Simulation summary

| Formula | Symmetry | Functional | Electron effective mass m* [mₑ] | experiment |
|---|---|---|---|---|
| orthorhombic Rb2LiPSe4 | Fddd | r2SCAN+rVV10 | 2.40 | - |
| tetradymite-type Bi2Te2Se | - | HSE06 + SOC | 0.15 | - |
| orthorhombic K2SrBr4 | Pbam | r2SCAN+rVV10 | 0.40 | - |
| alpha-Zn2P2O7 | C2/c | DFT (r2SCAN) | 0.45 | - |
| RbUCl4 | C2/c | r2SCAN+U | 0.37 | - |
| monoclinic PrDyO2(OH)2 | Pm | DFT (r2SCAN) | 0.54 | - |
| triclinic C10H4N2S6 | P-1 | r2SCAN+rVV10 | 9.70 | - |
| orthorhombic BeInF3 | Pnma | DFT (r2SCAN) | 0.55 | - |
| orthorhombic K4Au2SbP | Amm2 | r2SCAN+rVV10 | 0.34 | - |
| anti-B-sesquioxide-type Mg3N2 | C2/m | DFT (r2SCAN) | 0.21 | - |
| monoclinic Tl2ZnBr3Cl | P2_1/m | r2SCAN+rVV10 | 0.60 | - |
| orthorhombic Ga2Te3 | Imm2 | r2SCAN+rVV10 | 0.26 | Ga2Te3 (α, cubic, F-43m): electron mass = 0.39 m_e |